First-principles data

[DFT-r2SCAN] Sn₆Ge₅Si (No. 156), -2.4% biaxial (0001) strain at constant perpendicular cell length: theoretical bandgap energy = 0.00 eV
[WC] Na₂SeCl₂Br₄ (No. 87): theoretical bandgap energy = 2.21 eV
[DFT-PBEsol] Ni₂AgSn₆ (No. 12), +0.75% (001) biaxial strain: theoretical bandgap energy = 0.00 eV
[DFT-HSE06] BiO₂ (No. 225): theoretical bandgap energy = 0.00 eV [measured: BiO2 (monoclinic, C2/c): optical gap = 2.0 eV (powder, UV-Vis diffuse reflectance)]
[HISS] Lu2Co3NiSi4 (Ibam), Ibam order with 50% unlike pairs: theoretical bandgap energy = 0.00 eV
[HISS] Pt₃Cu₂ (No. 166): theoretical bandgap energy = 0.00 eV
[rev-vdW-DF2] Si₂S₃ (No. 148), keeping the Ge₂S₃ lattice: theoretical bandgap energy = 0.36 eV
[DFT-r2SCAN] Sc₂CuGe₃ (No. 187): theoretical bandgap energy = 0.00 eV
[DFT-HSE06] rock-salt TaC (Fm-3m), -0.8% uniaxial strain along [110]: theoretical bandgap energy = 0.00 eV
[DFT-PBEsol] Nb₇Ge (No. 139), -3% [110] uniaxial strain: theoretical bandgap energy = 0.00 eV
[HSE06+D3(BJ)] Hf₄O₄TeS₃ (No. 107): theoretical bandgap energy = 2.10 eV
[HSE06+D3(BJ)] C12H10P2Te2 (P1), at 2 GPa: theoretical bandgap energy = 1.20 eV
[DFT (LDA)] C₁₂H₁₀Cl₂HgN₂O₄ (No. 2): theoretical bandgap energy = 1.90 eV
[DFT-r2SCAN] ZnH₂ (No. 136): theoretical bandgap energy = 1.47 eV
[DFT-HSE06] Ag₄Mg₅Tl (No. 123), +4.5% (001) biaxial strain: theoretical bandgap energy = 0.00 eV
[DFT-r2SCAN] Y₄SiO₈ (No. 12), external pressure of 1.5 GPa: theoretical bandgap energy = 4.09 eV